Simulation summary

| Crystal | Space group | Case | Method | Remark | Result |
|---|---|---|---|---|---|
| gallium phosphide (GaP) | - | mercury atom occupying a gallium lattice site, charge 0, spin 1/2, about Cs symmetry, nucleus: Ga with 4 P at 2.33 to 2.37 Å, 2.33 Å from the atom with the most spin | DD-PBE0 on HSE06 geometries | probably depends on the cell's size; sensitive to the k-mesh | net spin within the atom's Voronoi cell 0.001 electrons |
| low quartz (silica) | - | magnesium atom occupying a silicon lattice site next to a lithium interstitial, charge 0, spin 1/2, about C1 symmetry, nucleus: Si with 4 O at 1.59 to 1.67 Å, 1.67 Å from the atom with the most spin | PBEsol on HSE06 geometries | - | net spin within the atom's Voronoi cell -0.007 electrons |
| cubic yttrium oxide | Ia-3 | hydrogen interstitial next to a hydrogen interstitial, charge -1, spin 1/2, about C3 symmetry, nucleus: Y with 6 O at 2.26 to 2.32 Å and 1 H at 2.46 Å, 2.46 Å from the atom with the most spin, mean of 3 alike | r²SCAN on HSE06 geometries | this charge is never the stable one | net spin within the atom's Voronoi cell -0.004 electrons |
| hafnon (hafnium silicate) | - | nitrogen atom occupying an oxygen lattice site next to a phosphorus atom occupying a silicon lattice site, charge -1, spin 1/2, about C1 symmetry, nucleus: O with 1 Si at 1.61 Å and 2 Hf at 2.17 to 2.18 Å, 2.17 Å from the atom with the most spin | r²SCAN on HSE06 geometries | this charge is never the stable one | net spin within the atom's Voronoi cell 0.034 electrons |
| monoclinic zirconia | - | nitrogen atom occupying an oxygen lattice site next to a nitrogen atom occupying an oxygen lattice site, charge +2, spin 1, on the O site with 3 Zr at a mean 2.09 Å and the O site with 3 Zr at a mean 2.09 Å, about C1 symmetry, nucleus: Zr with 5 O at 2.03 to 2.17 Å and 2 N at 2.23 to 2.38 Å, 2.23 Å from the atom with the most spin | r²SCAN on HSE06 geometries | the ground state is unsure | net spin within the atom's Voronoi cell 0.099 electrons |
| monoclinic hafnium oxide | P21/c | magnesium atom occupying a hafnium lattice site next to a silicon atom occupying a hafnium lattice site, charge -1, spin 1/2, about C1 symmetry, nucleus: Hf with 7 O at 2.06 to 2.24 Å, 3.06 Å from the atom with the most spin | r²SCAN on HSE06 geometries | this charge is never the stable one | net spin within the atom's Voronoi cell -0.004 electrons |
| indium phosphide (InP) | - | selenium atom occupying a phosphorus lattice site next to a phosphorus-site vacancy, charge +1, spin 1/2, about C1 symmetry, nucleus: In with 2 P at 2.62 to 2.70 Å, 1 Se at 3.10 Å and 2 In at 3.14 to 3.29 Å, 3.14 Å from the atom with the most spin | PBEsol on HSE06 geometries | this charge is never the stable one | net spin within the atom's Voronoi cell 0.127 electrons |
| 4H-silicon carbide | - | gold atom occupying a silicon lattice site, 4H polytype, charge +1, spin 1, on the hexagonal site of Si, about Cs symmetry, nucleus: C with 3 Si at 1.87 to 1.90 Å and 1 Au at 2.09 Å, 3.45 Å from the atom with the most spin, mean of 2 alike | r²SCAN on HSE06 geometries | the ground state is unsure | net spin within the atom's Voronoi cell 0.159 electrons |
| zinc oxide (ZnO) | - | silver atom occupying a zinc lattice site next to a silicon atom occupying a zinc lattice site, charge +2, spin 1/2, about C1 symmetry, nucleus: Zn with 4 O at 1.96 to 1.98 Å, 3.1 Å from the atom with the most spin | HSE06 | - | net spin within the atom's Voronoi cell 0.008 electrons; spin-up minus spin-down s occupation in the atom's PAW sphere -0.002 electrons; d-projected spin magnetization within the atom's PAW sphere 0.009 electrons |
| diamond cubic Si | Fd-3m | Ga on Si's site next to Pt on Si's site, charge 0, spin 1/2, about Cs symmetry, nucleus: Ga with 3 Si at 2.39 to 2.41 Å and 1 Pt at 2.50 Å, part of the defect, 2.5 Å from the atom with the most spin | HSE06 | - | net spin within the atom's Voronoi cell 0.016 electrons; spin-up minus spin-down s occupation in the atom's PAW sphere -0.003 electrons; local p-channel spin population (PAW-sphere projection) 0.005 electrons; d-projected spin magnetization within the atom's PAW sphere 0.011 electrons |
| HfZrO4 | Pc | C on O's site next to La on Hf's site, polar orthorhombic phase, Hf and Zr in alternate (001) planes, charge 0, spin 1/2, on the O site with 2 Hf and 2 Zr at a mean 2.19 Å, about C1 symmetry, nucleus: La with 7 O at 2.29 to 2.79 Å and 1 C at 2.58 Å, part of the defect, 2.58 Å from the atom with the most spin | HSE06 | this charge is never the stable one | net spin within the atom's Voronoi cell 0.017 electrons; local p-channel spin population (PAW-sphere projection) 0.002 electrons; d-projected spin magnetization within the atom's PAW sphere 0.006 electrons; atomic f spin population ρf (PAW sphere) 0.003 electrons |
| wurtzite AlN | P63mc | Y on Al's site next to a vacancy of N, charge 0, spin 1/2, about Cs symmetry, nucleus: Y with 4 N at 2.16 to 2.85 Å, part of the defect and with the most spin | HSE06 | - | net spin within the atom's Voronoi cell 0.246 electrons; spin-up minus spin-down s occupation in the atom's PAW sphere 0.004 electrons; local p-channel spin population (PAW-sphere projection) 0.047 electrons; d-projected spin magnetization within the atom's PAW sphere 0.192 electrons; atomic f spin population ρf (PAW sphere) 0.007 electrons |
| tetragonal rutile tin dioxide | - | gallium atom occupying a tin lattice site next to a niobium atom occupying a tin lattice site, charge +1, spin 1/2, about Cs symmetry, nucleus: Sn with 6 O at 2.06 to 2.07 Å, 4.67 Å from the atom with the most spin | r²SCAN on HSE06 geometries | - | net spin within the atom's Voronoi cell -0.001 electrons |
| alpha-Al2O3 | R-3c | Pt on Al's site, charge -2, spin 1/2, about C1 symmetry, nucleus: Pt with 3 O at 2.01 to 2.12 Å, part of the defect and with the most spin | DD-PBE0 on HSE06 geometries | this charge is never the stable one | net spin within the atom's Voronoi cell 0.740 electrons |
| beta-gallium oxide | - | vanadium atom occupying a gallium lattice site, charge 0, spin 1, on the Ga site with 6 O at a mean 2.00 Å, about Cs symmetry, nucleus: V with 6 O at 1.95 to 2.09 Å, part of the defect and with the most spin | DD-PBE0 on HSE06 geometries | - | net spin within the atom's Voronoi cell 1.859 electrons |
| hexagonal lanthanum oxide | P-3m1 | silicon atom occupying a lanthanum lattice site next to a zirconium atom occupying a lanthanum lattice site, charge +1, spin 1/2, about Cs symmetry, nucleus: La with 7 O at 2.37 to 2.72 Å, 5.76 Å from the atom with the most spin, mean of 2 alike | DD-PBE0 on HSE06 geometries | this charge is never the stable one | net spin within the atom's Voronoi cell 0.001 electrons |